YMoO3 (space group Pnma, no. 62)
functional: derived from Berry phases for the Born charges (r²SCAN+U+rVV10)
largest principal Born effective charge of Mo: 3.54 e

wolframite-type MnMoO4
functional: derived from Berry phases for the Born charges (r²SCAN+U)
largest principal Born effective charge of Mo: 7.59 e